DFT results

## oxygen vacancy (V_O) in amorphous indium gallium zinc oxide with In:Ga:Zn = 2:1:2
DD-PBE0 results
remark: a learned potential made the glass; not checked against measurements
standard deviation over samples of the +2/0 occupancy level, each charge at its most stable site: 0.17 eV